First-principles data

| formula | space group | system | method | remark | result |
|---|---|---|---|---|---|
| Al<sub>2</sub>Au<sub>4</sub>LaZn | R-3m | substitutional Sn impurity at the Zn site, 1 in 4 | HSE06 | doubtful | substitution energy 1.06 eV |
| Ag<sub>3</sub>BiCd<sub>2</sub>O<sub>6</sub>(010) | C2/m | 15.2 Å film | WC | doubtful | work function 5.22 eV |
| CrRu3 | P63/mmc | - | MACE-MPA-0 (machine-learned potential) | - | volume 13.5 Å³ per atom |
| BaThSb2 | R-3m | (11-20) surface, 11.5 Å film | HSE06 | - | calculated smallest direct gap 0.358 eV |
| F<sub>6</sub>GaNaSn | P312 | neutral F interstitial, 27-atom cell | HSE06 | - | calculated widest gap near the Fermi level 2.503 eV; calculated gap between filled and empty levels 1.780 eV; net spin moment of the cell 1 μB; largest spin moment on one atom 0.229 μB |
| ordered In<sub>0.5</sub>Al<sub>0.5</sub>P<sub>0.5</sub>Sb<sub>0.5</sub> | Pmm2 | neutral Sb-on-P antisite (site 2 of 3), 24-atom cell, from the pure elements | vdW-DF-C09 | - | defect formation energy 0.70 eV |
| PtAgBi2 | P-3m1 | (10-10) surface, 3.8 Å film | mBEEF | doubtful: it includes the strain energy of another functional's geometry | surface energy 0.42 J/m² |
| O<sub>5</sub>Ta<sub>2</sub> | Cmmm | neutral interstitial Au atom, 28-atom cell, from the pure elements | PBEsol | - | defect formation energy 3.40 eV |
| ordered AlP<sub>0.5</sub>As<sub>0.5</sub> | P-4m2 | neutral vacant P site, 32-atom cell, from the pure elements | MACE-MPA-0 (machine-learned potential) | - | defect formation energy 3.60 eV |
| La4RhPd | P4/mcc | (101) surface, 4.7 Å film | PBEsol | - | density of states within about 0.2 eV of the Fermi level 1.151 states/eV per atom |
| CrIr<sub>2</sub>(001) | Cmcm | 10.6 Å film | SCAN+rVV10 | - | work function 5.39 eV |
| ordered GaTe<sub>0.5</sub>S<sub>0.5</sub> | P6<sub>3</sub>mc | - | rSCAN | doubtful: it includes the strain energy of another functional's geometry | energy of formation -0.55 eV per atom |